First-principles data

Formula  Space group  measured  Functional  Result
Sc$_3$Zr$_2$Ag$_3$  Immm, #71  -  r²SCAN  states at the Fermi level 0.96 per eV per atom
InCr3VTe8  R3m  -  r2SCAN+rVV10  site moments (Cr) 3.11 μB; site moments (V) 1.98 μB
BaCu$_6$Te$_6$Se  P2, #3  -  r²SCAN  bulk modulus 53 GPa
SrHF  P4/nmm  -  r²SCAN  field gradient Vzz (Sr) 0.138 ×10²¹ V/m²; field gradient's asymmetry (Sr) 0.00; quadrupole coupling size (Sr) 1.02 MHz; highest NQR line (Sr) 0.170 MHz; field gradient Vzz (H) 0.021 ×10²¹ V/m²; field gradient's asymmetry (H) 0.00
Rb$_3$BiNp$_2$Se$_6$  C2/m, #12  -  r2SCAN+rVV10  electron mass (at 5° from [101]) 2.9 m_e; electron mass (along b) 5.5 m_e; electron mass (along [10−1]) 5.6 m_e
La$_3$Zn$_4$In$_7$  C2/m, #12  -  r²SCAN  unscreened plasma energy of free electrons 3.77 eV; least unscreened plasma energy over polarisations 3.30 eV; lowest plasmon 12.01 eV; plasmonic quality −ε1/ε2 at 633 nm 0.28; sunlight absorbed by an opaque piece 37 %; daylight through a 10 nm film 19 %
Tl2Zn3RhF12  C2/m  -  r²SCAN  mean Bader basin volume (Tl) 34.4 Å³; mean Bader basin volume (Zn) 8.6 Å³; mean Bader basin volume (Rh) 10.6 Å³; mean Bader basin volume (F) 14.6 Å³
Ba$_2$ZnSbTe$_5$  Cmc2$_1$, #36  -  HSE06  computed band gap with spin-orbit coupling 0.00 eV
LaMg$_2$  P6/mmm, #191  -  r²SCAN  field gradient Vzz (La) 18.2 ×10²¹ V/m²; field gradient's asymmetry (La) 0.00; quadrupole coupling size (La) 90.7 MHz; highest NQR line (La) 19.4 MHz; field gradient Vzz (Mg) 0.73 ×10²¹ V/m²; field gradient's asymmetry (Mg) 0.00
CaSn4  Imma  -  r²SCAN  states at the Fermi level 0.43 per eV per atom
Ga$_2$CrCl$_8$  C2/m, #12  -  r2SCAN+U+rVV10  electron mass (along b) 12 m_e
C$_7$H$_5$CuN$_6$S  P2$_1$/c, #14  -  r2SCAN+rVV10  nearest neighbours (Cu–N) 1.90 Å
orthorhombic perovskite potassium calcium trifluoride  -  band gap 10.86 eV  HSE06  computed band gap 8.97 eV
Ti2NbMo5  I4/mmm  -  r²SCAN  volume 15.9 Å³ per atom
Na$_2$GaTiCl$_6$  P1, #1  -  r2SCAN+U+rVV10  formation energy -1.71 eV per atom
Y$_2$Rh$_4$SnGe$_3$  P$\bar{4}$m2, #115  -  r²SCAN  states at the Fermi level 0.50 per eV per atom